DFT results

| formula | system | method | remark | theoretical mean position of the majority-spin Pb s level in the band gap with respect to the valence band top [eV] | theoretical bottom of the majority-spin Pb s level in the gap above the valence band edge [eV] | theoretical majority-spin Pb s gap-level top, E − E$_{VBM}$ [eV] | occupancy of the majority-spin Pb s-like gap state [%] | fraction on the lead atom of the majority-spin Pb s level in the gap [%] |
|---|---|---|---|---|---|---|---|---|
| GaN:Pb (P6₃mc) with [Pb] = 6.1×10²⁰ cm⁻³ (1.39% of Ga sites) | neutral dopants on a regular lattice, r2SCAN cell of the dopant-free crystal, SOC off | r2SCAN meta-GGA | not checked against measurements; its carriers are neither clearly free nor bound | 1.97 | 1.84 | 2.02 | 99 | 31 |